Simulation summary

crystal & space group & system & method & remark & result \\
\hline
hexagonal ZrAgZn & No. 189 & +3.6% [0001]/[1-100] shear strain & DFT-LDA & - & mean density of states in a window of roughly ±0.2 eV centred on EF 0.820 states/eV per atom \\
rhombohedral AcCd2BiO6 & No. 146 & -3.6% biaxial strain parallel to (0001) & r2SCAN meta-GGA & doubtful & mh* (harmonic average over directions) 3.275 m0 \\
monoclinic TeSe3O8 & No. 6 & -1% [010] uniaxial strain & HSE06+D3(BJ) & - & onset energy of strong light absorption (abs. coeff. 10/μm) 5.189 eV; reflectance at 589 nm 12.47 %; n(589 nm) 2.092; imaginary part of the refractive index at 589 nm 0.000; n(193 nm) 2.524; imaginary part of the refractive index at 193 nm 1.242 \\
orthorhombic HfNiPb & No. 62 & - & PBEsol+DMFT & - & maximum PM-phase persistent d-shell moment 0.066 Bohr magnetons; maximum short-time (τ = 0) d-shell moment 1.018 Bohr magnetons; mass enhancement m*/m 1.158 \\
trigonal PbCdSe2 & No. 156 & at 6 GPa & CAM-B3LYP & - & theoretical VBM–CBM gap 3.3 eV \\
tetragonal CdSiN2 & No. 122 & -1.2% biaxial strain parallel to (001) & DFT (PBEsol) & - & theoretical VBM–CBM gap 1.8 eV \\
rhombohedral Sn2Cd3Te5 & No. 166 & - & PET-OMat-S (machine-learned potential) & - & mean atomic volume 30 Å^3/atom \\
orthorhombic CuO2F & No. 20 & ε_biax = -3% in the (001) plane, all other strains zero & rev-vdW-DF2 & - & theoretical VBM–CBM gap 0.0 eV \\